Calculated properties

formula	space group	theory	shear modulus [GPa]	elastic modulus (E) [GPa]	Poisson's ratio (μ)	mass per unit volume [g/cm3]	inverse volume compressibility [GPa]	universal anisotropy factor A_U
Sc3Pd2In	P4/mmm	r²SCAN	39.3	104	0.32	6.59	98.1	0.37
ordered Hg₀.₅Cd₀.₅Se	Cm, no. 8	r2SCAN+rVV10	13.5	37.4	0.38	6.81	53.7	1.5
double perovskite Bi₂NiMnO₆	P2₁/c, no. 14	r2SCAN+U	68.5	177	0.29	8.99	133	0.56
InAlSe3	Cmc21	r2SCAN+rVV10	15.4	40.1	0.31	4.90	29.4	5.4
BiGaO₃	R3̄, no. 148	r2SCAN+rVV10	33.4	82.3	0.23	7.48	26.9	5.0
Sc₂IrGa₈	P4/mmm, no. 123	r²SCAN	43.0	112	0.31	7.47	96.1	0.41
Cu₂IrO₆	Pnnm, no. 58	r²SCAN	60.1	154	0.28	7.35	102	0.91
Ba₂Sr₂Sb₂O	I4/mmm, no. 139	r2SCAN+rVV10	27.7	68.4	0.24	5.15	43.1	0.34
Y₃MnAlS₇	P6₃, no. 173	r²SCAN	38.0	94.9	0.25	3.81	62.9	0.08
ErPtGe	Pnma, no. 62	r²SCAN	60.6	159	0.31	12.8	136	0.34
Zr₄Co₃Ge	Pm, no. 6	r²SCAN	47.0	125	0.33	7.44	124	1.9
Ag2Sb2S5	P-1	r²SCAN	11.7	30.7	0.31	4.64	20.6	4.6